With AM05, we obtain for Si_N in AlGaNP (Pmm2, orthorhombic) (12.5% Si doping) (remark: doubtful: the average over energy may be far from the value at the Fermi level itself, and can even change the other way) a density of states within about 0.4 eV of the Fermi level of 0.112 states/eV per atom.

With r2SCAN, we obtain for the (001) facet of C49 titanium disilicide (Cmcm, orthorhombic) (5.3 Å slab) (remark: doubtful: it includes the strain energy of another functional's geometry) a surface energy of 1.8 J/m2.

Calculations on NbTaS₂Se₂ (P3m1, trigonal) with PBE+D3(BJ) (remark: doubtful) yield a density of states within about 0.4 eV of the Fermi level of 0.668 states/eV per atom.

With PBE, we obtain for the (010) facet of calcium orthostannate (Pbam, orthorhombic) (14.5 Å slab) an ionization energy of 5.0 eV.

With HSE06, we obtain for the (100) facet of Si₃Ge₂Sn (Imm2, orthorhombic) (H-terminated 8.0 Å slab) an ionization energy of 4.8 eV.

With PBE+D3(BJ), we obtain for a freestanding sheet of V₂CO₂ (I4̄m2, tetragonal) (2L) a cleavage energy of 0.5 J/m2.

With PBE, we obtain for FeMnRu₂La₄Si₄ (I4̄2m, tetragonal) an energy of formation of -0.6 eV/atom.

With BLYP, we obtain for the (110) facet of CrCo₂Si (Fm3̄m, cubic) (4.0 Å slab) (remark: doubtful: it includes the strain energy of another functional's geometry) a surface energy of 1.6 J/m2.

Calculations on a freestanding sheet of BiSbSeTe₂ (P2₁/m, monoclinic) (3L) with PBE yield an electron affinity of 4.5 eV.

Calculations on Ga_Si (site 3 of 5) in PbSi₅C₆ (Cm, monoclinic) (1 of 10 replaced) with PET-OMat-S (machine-learned potential) yield a substitution energy of 1.6 eV.

With rev-vdW-DF2, we obtain for SnGeSSe (P2₁/m, monoclinic) a hole mass (harmonic mean over directions) of 0.278 m_e.

With PBE, we obtain for Si_Bi in BiNiLu (I4̄m2, tetragonal) (-1% biaxial strain in the (001) plane, 1/8 doping) (remark: doubtful: it includes the strain energy of another functional's geometry) a substitution energy of -0.3 eV.

With PBE, we obtain for the (0001) surface of 4H-Ge (P63/mmc) (13.3 Å film, hydrogen-capped) a surface energy relative to the bulk and H2 molecules of 0.239 J/m².

With PBEsol+D3(BJ), we obtain for the (010) surface of Li2Ga (Cmcm) (9.4 Å film) a work function of 3.6 eV.

Calculations on NiLaBN (P4/nmm, tetragonal) with PBEsol (remark: doubtful: it includes the strain energy of another functional's geometry) yield an energy of formation of -1.1 eV/atom.

Calculations on Pd_Ag in silver (1 of 27 replaced) with r2SCAN (remark: doubtful: it includes the strain energy of another functional's geometry) yield a substitution energy of -0.2 eV.

With r2SCAN+D3(BJ), we obtain for Sb₄SeTe₅ (C2/m, monoclinic) an energy of formation of -0.2 eV/atom.

With LDA, we obtain for Sn_B in a sheet of boron nitride (+1.6% in-plane biaxial strain, 1 in 16 substituted) (remark: doubtful: it includes the strain energy of another functional's geometry) a substitution energy of 5.7 eV.

With HSEsol, we obtain for a (010) film of ScIn2AlN4 (about 8 Å thick (on the ordered crystal's own axes), with Sb for the outermost N) a calculated smallest direct gap of 1.621 eV.

Calculations on a neutral O vacancy (site 5 of 6) in La3YO6 (P3m1) (30-atom cell, from the pure elements) with SevenNet-l3i5 (machine-learned potential) yield a defect formation energy of 6.5 eV.

With LDA, we obtain for Zn_Ga (site 4 of 4) in Ga₄Te₂SeS (P3m1, trigonal) (1 of 16 replaced) (remark: doubtful: it includes the strain energy of another functional's geometry) a substitution energy of 0.6 eV.

Calculations on the (112̄0) facet of BiMn₂As (P6̄m2, hexagonal) (3.8 Å slab) with WC yield a work function of 4.3 eV.

Calculations on neutral V_Si (site 2 of 3) in MoW₃Si₈ (Immm, orthorhombic) (relative to the pure elements, supercell of 36 atoms) with TPSS (remark: doubtful: it includes the strain energy of another functional's geometry) yield a defect formation energy of 3.1 eV.

With r2SCAN, we obtain for Ge2Si (P3m1) a calculated widest gap near the Fermi level of 0.652 eV and a calculated gap between filled and empty levels of 0.652 eV.